Computed values

formula, system, theory, remark, transition level above valence band of Al0.25Ga0.75N (+1/0) [eV]
N vacancy near the Si3N4/polar-Al0.25Ga0.75N interfaces, "Si3N4/Al0.25Ga0.75N interface #2 (N-polar, (000-1)), 2.3 Å on the amorphous Si3N4 side, bonded to 3 Si", TASK, one site in one model; a metastable level in HSE06; the glass itself may hold the carrier; a nearby site is lower; a lower state of another sort isn't counted; the defect moves or rebonds away from this site; the same calculation in HSE06 missed its lab check, 2.74
an O vacancy near the interface of Al2O3 on Al0.25Ga0.75N(0001), "2.9 Å into the amorphous Al2O3 from interface 2, the N face, (000-1), of Al0.25Ga0.75N against Al2O3, at a site bonded to 3 Al", r²SCAN, one site in one model; a metastable level in HSE06; the same calculation in HSE06 missed its lab check, 1.10